Compound & Space group & Functional & Remark & Average electron effective mass [m_0] \\
\hline
trigonal BiTeF & P3m1 & vdW-DF3-opt2 & doubtful & 0.17 \\
triclinic AgAlCOCl$_{4}$ & P$\bar{1}$ & r2SCAN+D3(BJ) & doubtful & 5.02 \\
CsHgBrICl & P21/m & r²SCAN & - & 0.57 \\
BaSrHgSb2 & Cmc21 & HSE & - & 0.12 \\
tetragonal CsRbCaF$_{4}$ & I4mm & r²SCAN & - & 0.51 \\
rhombohedral Sn$_{3}$S$_{3}$Se$_{2}$Te & R3 & SCAN+rVV10 & - & 0.34 \\
monoclinic ScIn$_{2}$AlO$_{6}$ & C2/m & r²SCAN & - & 0.33 \\
triclinic Mg$_{2}$PbGePAs$_{3}$ & P1 & TASK & doubtful & 0.41 \\
AcCuF6 & C2/m & SCAN+rVV10 & doubtful & 3.12 \\
rhombohedral Ga$_{6}$ScAlO$_{12}$ & R$\bar{3}$ & r2SCAN+D3(BJ)-ATM & - & 0.30 \\
orthorhombic ordered AlAs$_{0.6}$Sb$_{0.4}$ & Imm2 & GGA-PBEsol & - & 0.33 \\
trigonal GeGaSbSe & P3m1 & r2SCAN+D3(BJ) & - & 0.17 \\
monoclinic MgSnPAs & Cc & GGA-PBEsol & - & 0.09 \\
LaScCS & R3m & HSE12s & - & 0.42 \\
K2AlH5 & P4/mmm & LDA & - & 0.44 \\
NbIrPb & F-43m & TASK & - & 0.27 \\
cubic HfFeIrAl & F$\bar{4}$3m & TM & doubtful & 0.36 \\
rhombohedral Cu$_{3}$NbSe$_{3}$Te & R3m & vdW-DF-C09 & - & 0.98 \\
tetragonal Ag$_{2}$InBS$_{4}$ & I$\bar{4}$ & r²SCAN & - & 0.20 \\
orthorhombic Ga$_{2}$AlN$_{2}$P & Imm2 & r²SCAN & - & 0.18 \\
Mg3Sn2Se5 & R-3m & GGA-PBEsol & - & 0.25 \\
Au3NbSe3Te & R3m & r²SCAN & - & 0.26 \\
NaTlCu2Te2 & P-3m1 & LDA & doubtful & 0.07 \\
orthorhombic ordered Sn$_{0.25}$Ge$_{0.125}$Si$_{0.625}$ & Cmm2 & r²SCAN & - & 0.32 \\